Simulation summary

Task: estimate the DD-r²SCAN result for the Ta$_{\mathrm{Hf}}$–Va$_{\mathrm{Zr}}$ pair in ordered Hf$_{0.5}$Zr$_{0.5}$O$_2$ (Pc, #7) (atomically ordered alloy, global-minimum geometry for each charge state q) (remark: not checked against measurements).
Answer: minimum principal component of the elastic dipole tensor, charge state -1, Fermi level at the valence band maximum (positive for expansion) -7.1 eV, P$_2$ (principal elastic dipole components ordered P$_1$ ≤ P$_2$ ≤ P$_3$, positive = expansive), q = -1, E$_F$ = E$_{VBM}$ -0.5 eV and maximum principal elastic dipole, charge -1, E$_F$ − E$_{VBM}$ = 0 (positive for expansion) 11.9 eV

Q: What does RPBE ΔSCF on r²SCAN+rVV10 geometries give for a C atom (bonded to 3 H and N; one of 4 alike) of intact adsorbed SiMe2(NMe2)2 on uncovered (100) face of copper (at a coverage of 0.99/nm²) (remark: its lab check passed, but had no case like this; the hole is probably overscreened in this small cell)?
A: The C 1s binding energy (referenced to the Fermi level, calibrated to one measured line) is 285.98 eV.

Task: estimate the G0W0@ωB97X-D3(BJ)//ωB97X-D3(BJ) result for gaseous InO(OH) (name: hydroxooxoindium).
Answer: E$_B$ of occupied level 1 (numbered from the HOMO, degenerate levels grouped) 9.7 eV

Task: estimate the HSE06 ΔSCF on r²SCAN+rVV10 geometries result for a surface O atom (bonded to Ti, and to Si of the adsorbate; 0.4 Å above the adsorbate-free surface's top heavy atom) beside reacted SiH2I2 (split into H2ISi (on O) and I (on Ti)) on hydroxylated anatase TiO2(001), with 4.7 terminal OH per nm² (coverage 0.78 per nm²) (remark: its lab check passed, but had no case like this; the real surface's full reconstruction is left out; other products may be lower).
Answer: O 1s BE (vs. E$_{vac}$ of the adsorbate-free surface, one-point calibration to experiment) 536.08 eV and O 1s core-level shift with respect to the substrate line 0.33 eV

Q: What does TASK give for V_O with added N near the a-SiO$_2$/a-InGaZnO$_4$ interface (model 2) (distance from interface 2 into the amorphous SiO$_2$: 0.5 Å) (remark: one site in one model; includes a wider rearrangement of the stack; an unsure charge correction; the same calculation in HSE06 missed its lab check)?
A: The (+4/+3) charge transition level above the a-InGaZnO$_4$ VBM is 0.20 eV.

Task: estimate the r²SCAN result for the Ga$_{\mathrm{N}}$ defect in Ti$_2$CN (I4$_1$/amd, #141) (ordered phase of the alloy).
Answer: QTAIM atomic charge q(Ga) -0.84 e, atomic magnetic moment of gallium 0 μ_B, trace of the relaxation volume tensor 13.2 Å^3 and shortest gallium-titanium distance 2.33 Å

Q: What does RPBE//rev-vdW-DF2 give for the reaction cyclo[CH2CH2CH2CH2CH2CH2CH2CH2]* → cyclo[CH2CH2CH2CH2CH2CH2CH2CH]* + H* on Ir(100) (remark: not checked against measurements)?
A: The energy of reaction with all species adsorbed separately is -0.25 eV.

Q: What does DD-r²SCAN give for Ni on Mg's site in MgO (Fm-3m) (net spin 0 μB at charge +2 and 1 μB at charge +1) (remark: a lower electronic state was found; such values missed their lab check)?
A: The full width at half maximum of the emission band at 0 K for electron capture at charge +2 is 0.74 eV.